Compound & Space group & Case & Theory & Remark & Result & experiment \\
\hline
MgTe & Pnnm & - & r²SCAN+rVV10 & - & density 3.74 g/cc; cohesive energy of the solid 3.15 eV per atom & MgTe (phase not stated): cohesive energy 132 kcal/mol (four-coordinate structure); MgTe (wurtzite, P63mc): density 3.85 g/cm³ \\
PbPtO3 & R-3 & - & r²SCAN+rVV10 & - & magnetization M 0.0 Bohr magnetons per atom & - \\
Ca$_{4}$LaBiTe$_{4}$ & No. 87 & - & DFT (r2SCAN) & - & magnetization M 0.0 Bohr magnetons per atom & - \\
Ti$_{5}$Ta$_{3}$N$_{9}$ & No. 1 & - & DFT (r2SCAN) & - & bulk modulus B$_{0}$ 290 GPa & - \\
Sr$_{4}$Ga$_{6}$O$_{12}$Te & No. 217 & - & DFT (r2SCAN) & - & density 4.06 g/cc; energy relative to competing phases 33 meV per atom; cohesive energy of the solid 5.02 eV per atom & - \\
Zr$_{9}$S$_{2}$ & No. 14 & - & DFT (PBEsol) & - & density 6.74 g/cc; energy relative to competing phases 61 meV per atom; density of states at the Fermi level 0.96 per eV per atom & - \\
ZnGaAlHfN$_{4}$ & No. 82 & - & hybrid DFT (HSE06) & - & ΔH$_{f}$ -1.0 eV per atom & - \\
CsZnInTe3 & C2/c & - & r²SCAN+rVV10 & - & calculated bandgap energy 1.8 eV & - \\
wurtzite AlSb & No. 186 & temperature: 900, carriers: electrons, doping: 19 & DFT (r2SCAN) & - & Fröhlich scattering fraction for electrons in the impurity-free crystal at 900 K 51 %; 1/τ$_{POP}$ (electrons, pure crystal, 900 K) 38.3 per ps; AMSET n-type conductivity at 900 K for n = 10¹⁹ cm⁻³ 85 S/cm; CBM deformation potential E$_{def}$ 4.7 eV; optical dielectric constant (AMSET input) 10.0; AMSET input static dielectric constant ε$_{0}$ 11.4 & - \\
Li2CdSiTe4 & I-4 & (100) surface & DFT (r2SCAN) & - & ionisation energy 5.5 eV & - \\
Ni$_{2}$AlSi & No. 225 & - & linear response in r²SCAN & - & electron-phonon coupling constant λ 0.38 & - \\
Co2GaAs & Pmm2 & compare: mixture & DFT (LDA) & - & DFT-LDA atomic volume 13.06 Å³ per atom; E$_{f}$ (LDA) -0.334 eV per atom & - \\
Mo$_{2}$P (011) surface & No. 11 & - & DFT (r2SCAN) & - & work function 4.0 eV & - \\
GeSiB$_{5}$ (021) surface & No. 8 & - & r²SCAN+rVV10 & may be polar & surface energy γ 2.7 J/m2 & - \\
Ca$_{2}$LuO$_{2}$N & No. 139 & temperature: 300, grain: 20 & DFT (r2SCAN) & - & lattice thermal conductivity κ$_{L}$ in the c direction at 300 K from the phonon BTE with the r2SCAN functional 8.19 W/m-K & - \\
Hg$_{3}$SeS$_{2}$ (001) surface & No. 62 & - & r²SCAN+rVV10 & perhaps lowered by a distortion & surface energy γ 0.3 J/m2 & - \\
K$_{2}$HgZn$_{2}$GeTe$_{6}$ & No. 15 & temperature: 300 & r²SCAN+rVV10 & - & lattice thermal conductivity κ$_{L}$ in the c direction at 300 K from the phonon BTE with the r2SCAN functional 0.20 W/m-K & - \\
ordered NiTe$_{0.5}$S$_{1.5}$ & No. 4 & - & r²SCAN+rVV10 & - & density 5.53 g/cc; energy relative to competing phases 93 meV per atom; cohesive energy of the solid 3.91 eV per atom; density of states at the Fermi level 0.23 per eV per atom & - \\
SrGaP & No. 62 & - & DFT (r2SCAN) & - & density 4.07 g/cc; energy relative to competing phases 281 meV per atom; cohesive energy of the solid 3.35 eV per atom & - \\
Li4Al2Ti5Nb4O25 & P1 & - & DFT (r2SCAN) & - & mean atomic volume 12 Å³ per atom & - \\
Pt$_{5}$Te$_{6}$ (0001) surface & No. 166 & - & r²SCAN+rVV10 & - & surface energy γ 0.3 J/m2 & - \\
InSb$_{3}$O$_{6}$ (100) surface & No. 5 & - & r²SCAN+rVV10 & perhaps lowered by a distortion & surface energy γ 0.8 J/m2 & - \\
Nb3Se2 & I4/mmm & - & vdW-DF-cx & - & ΔH$_{f}$ -0.6 eV per atom & - \\
delafossite CuScO$_{2}$ & No. 166 & - & r²SCAN+rVV10 & - & magnetization M 0.0 Bohr magnetons per atom & - \\